Calculated properties

When Fe1 Ge1 Nb1 Sc1 Si1 (Cm, No. 8) is calculated with HSE (remark: doubtful: it includes the strain energy of another functional's geometry), the formation energy referenced to the C2/m phases of ScNbFeSi2 and ScNbFeGe2 is 3.504 meV per atom.
When Fe2 Ge3 Nb2 Sc2 Si1 (Cm, No. 8) is calculated with HISS+SOC (remark: doubtful: it includes the strain energy of another functional's geometry), the formation energy referenced to the C2/m phases of ScNbFeSi2 and ScNbFeGe2 is -28.42 meV per atom.